Calculated properties

Hf3Zr (space group Cmmm) by r²SCAN -> λ_e-ph 1.037, electron mean free path λ (300 K) 2.254 nm